First-principles data

tetragonal TiSi$_{3}$C$_{4}$ in P-4m2, tetragonal, (001) biaxial strain, ε = +2% by PET-OMat-S (machine-learned potential) → volume 11.5 Å³/atom